First-principles data

## bare Si(100), with buckled dimers (p(2×2)), surface Si atom (bonded to 3 Si, and to Cl of the adsorbate; 0.3 Å below the adsorbate-free surface's top heavy atom; one of 2 alike) beside reacted PCl3 (split into P (on Si) and 3 × Cl (on Si)), coverage 0.85 per nm²
r²SCAN ΔSCF on r²SCAN+rVV10 geometries results
remark: its lab check passed, but had no case like this; other products may be lower
Si 2p3/2 binding energy (referenced to the vacuum level of the adsorbate-free surface, calibrated to one measured line): 105.09 eV
XPS chemical shift of Si 2p3/2 from the substrate component: 0.84 eV
Si 2p3/2 initial-state shift vs. the substrate line: 0.61 eV
Si 2p3/2 core-level shift from the substrate line (final-state part only): 0.23 eV